Simulation summary

[r²SCAN] cadmium germanium phosphide (P-4m2) (remark: doubtful: the gap is so narrow that the bands may be crossed or inverted): theoretical band gap = 0.02 eV [experiment: CdGeP2 (chalcopyrite, I-42d): band gap = 1.72 eV (300 K, direct, undoped)]
[HSE06] tin(II) iodide (R-3m), on the lattice of PbI2: theoretical band gap = 2.45 eV [experiment: unstrained SnI2 (C2/m): band gap = 2.4 eV]
[HSE06] Rb2SeCl4I2 (I4/m): theoretical band gap = 2.20 eV
[HSE06] InAlCa (I4/mmm): theoretical band gap = 0.00 eV